## monoclinic hafnium tantalum tin sulfide HfTaSn2S8 (C2/m), Sb at the Sn position (Sb_Sn), sublattice concentration 1/4
rev-vdW-DF2 results
remark: doubtful: it includes the strain energy of another functional's geometry
substitution energy: 0.96 eV

## monoclinic iridium silicide Ir4Si5 (P21/m), Sn at the Ir position (Sn_Ir) (next to 3 Ir and 7 Si), sublattice concentration 1/16
PET-OMAD-S (machine-learned potential) results
substitution energy: 3.48 eV

## rhombohedral SrPd2Bi intermetallic (R-3m), Mg at the Bi position (Mg_Bi), sublattice concentration 1/8
DFT (r2SCAN) results
substitution energy: 0.10 eV

## hexagonal titanium monosulfide (P63/mmc), Sn at the Ti position (Sn_Ti), sublattice concentration 1/18
MS-PBEl results
remark: doubtful: it includes the strain energy of another functional's geometry
substitution energy: 4.81 eV

## monoclinic Au7Al5 intermetallic (C2/m), Hg at the Al position (Hg_Al) (12-fold site), sublattice concentration 1/15
hybrid DFT (HSE06) results
substitution energy: 1.22 eV

## AlSb (F-43m), Cl substituting for Sb, 1 in 16
DFT (r2SCAN) results
substitution energy: 1.82 eV

## monoclinic Sb2AsS2 (C2/m), Pt at the Sb position (Pt_Sb) (3-fold site), sublattice concentration 1/12
optB88-vdW results
remark: doubtful: it includes the strain energy of another functional's geometry
substitution energy: 1.15 eV

## tetragonal NbRh2Cu intermetallic (P4/mmm), Pd at the Cu position (Pd_Cu), sublattice concentration 1/8
hybrid DFT (HSE06) results
substitution energy: -0.46 eV

## monoclinic Y8Sb3Te4 (C2/m), Se at the Te position (Se_Te) (site 3 of 3), sublattice concentration 1/8
DFT-PBEsol results
substitution energy: -0.91 eV

## rock-salt HfN (Fm-3m), Zr substituting for Hf, 1 in 27
hybrid DFT (HSE06) results
substitution energy: -0.24 eV

## LiNbO3-type zinc metatitanate (R3c), Zr at the Ti position (Zr_Ti), sublattice concentration 1/8
r²SCAN+rVV10 results
substitution energy: -0.68 eV

## monoclinic zinc molybdate (P2/c), Br at the O position (Br_O) (2-fold site), sublattice concentration 1/16
DFT-PBEsol results
substitution energy: 2.82 eV

## tetragonal barium niobium oxide Ba2Nb5O9 (P4/mmm), Ca at the Ba position (Ca_Ba), sublattice concentration 1/4
SOGGA results
substitution energy: 0.96 eV

## hexagonal cobalt silicide Co3Si (P63/mmc), vanadium at the Co position, sublattice concentration 1/18
mBEEF results
remark: doubtful: it includes the strain energy of another functional's geometry
substitution energy: -0.58 eV

## tetragonal palladium gallium phosphide Pd5GaP (P4/mmm), In at the Ga position (In_Ga), sublattice concentration 1/4
optB88-vdW results
remark: doubtful: it includes the strain energy of another functional's geometry
substitution energy: 0.06 eV

## PdCoO2 delafossite, Cu at the Pd position (Cu_Pd), sublattice concentration 1/7
r²SCAN+rVV10 results
substitution energy: 0.07 eV

## Th3P4-type La3Te4, I at the Te position (I_Te), sublattice concentration 1/16
optPBE-vdW results
remark: doubtful: it includes the strain energy of another functional's geometry
substitution energy: 0.49 eV

## triclinic lead tin zinc sulfide PbSn2ZnS4 (P1), Cu at the Zn position (Cu_Zn), sublattice concentration 1/4
hybrid DFT (HSE06) results
remark: doubtful: it includes the strain energy of another functional's geometry
substitution energy: 1.82 eV

## cubic Ti6Rh7Al16 intermetallic (Fm-3m), Pt at the Rh position (Pt_Rh) (site 1 of 2), sublattice concentration 1/7
DFT (LDA) results
substitution energy: -0.47 eV

## Cu3Au-type Ni3Sn, Ge at the Ni position (Ge_Ni), sublattice concentration 1/24
MACE-MPA-0 (machine-learned potential) results
substitution energy: 0.68 eV

## BiSbSe2Te (P-1), Br substituting for Se (next to 2 Bi and 1 Sb), 1 in 12
r²SCAN+rVV10 results
substitution energy: -0.08 eV

## LaPdSi (P213), Sr substituting for La, 1 in 8
r²SCAN+SOC results
remark: doubtful: it includes the strain energy of another functional's geometry
substitution energy: 0.60 eV

## pyrite-type lead dioxide (Pa-3), Cl at the O position (Cl_O), sublattice concentration 1/16
MACE-MPA-0 (machine-learned potential) results
substitution energy: 0.59 eV

## rhombohedral magnesium cyanamide (R-3m), Te at the Mg position (Te_Mg), sublattice concentration 1/8
vdW-DF2 results
remark: doubtful: it includes the strain energy of another functional's geometry
substitution energy: 7.63 eV